DFT results

When La4O3Br4 in #25 is calculated with r2SCAN shifted to the HSE06 gap, the refractive index at 589 nm (along a) is 2.26, the refractive index at 589 nm (along b) is 1.47 and the refractive index at 589 nm (along c) is 1.62.
We ran r2SCAN+rVV10 shifted to the HSE06 gap on InTlCs2I4 in #10 and found that its refractive index at 589 nm (perpendicular to the ab plane) is 2.08, its refractive index at 589 nm (along a) is 2.11 and its refractive index at 589 nm (along b) is 2.11.
We ran r2SCAN shifted to the HSE06 gap on stannite-type AZTS and found that its refractive index at 589 nm (across c) is 2.58 and its refractive index at 589 nm (along c) is 2.95.
We ran r2SCAN shifted to the HSE06 gap on Li4As2O7 in P-1 and found that its refractive index at 589 nm (nearly perpendicular to the ab plane) is 1.64, its refractive index at 589 nm (at 7° from b) is 1.64 and its refractive index at 589 nm (nearly perpendicular to the bc plane) is 1.65.
We ran r2SCAN shifted to the HSE06 gap on CaZn2O10P2 in #15 and found that its refractive index at 589 nm (at 32° from c) is 1.58, its refractive index at 589 nm (at 51° from a) is 1.61 and its refractive index at 589 nm (along b) is 1.61.
When AcPtBr in P-3m1 is calculated with r2SCAN+rVV10 shifted to the HSE06 gap, the refractive index at 589 nm (across c) is 3.84 and the refractive index at 589 nm (along c) is 2.57.
When Mn2SnS4 in Cmmm is calculated with r2SCAN shifted to the HSE06 gap, the refractive index at 589 nm (along a) is 2.75, the refractive index at 589 nm (along b) is 2.79 and the refractive index at 589 nm (along c) is 2.82.
We ran r2SCAN shifted to the HSE06 gap on monoclinic Li2ZrO3 in C2/c and found that its refractive index at 589 nm (nearly perpendicular to the bc plane) is 1.92, its refractive index at 589 nm (along b) is 1.94 and its refractive index at 589 nm (at 6° from c) is 1.99.